Calculated properties

reaction Pt(CH3)2(cod)(g) + 10 NH3(g) → Pt(s) + 10 HCN(g) + 19 H2(g), cod: 1,5-cyclooctadiene
functional: rev-vdW-DF2
remark: this method missed its lab check, putting depositions too far uphill
electronic reaction energy: 22.19 eV
reaction free energy with each gas at 1 bar (200 °C): 6.40 eV
reaction free energy with each gas at 1 bar (300 °C): 4.00 eV
reaction free energy with each gas at 1 bar (400 °C): 1.55 eV